DFT results

crystal & functional & remark & highest phonon wavenumber at q = 0 (without LO–TO splitting) [cm-1] \\
\hline
α-alane (AlH$_3$) & LDA & without LO-TO splitting & 1945 \\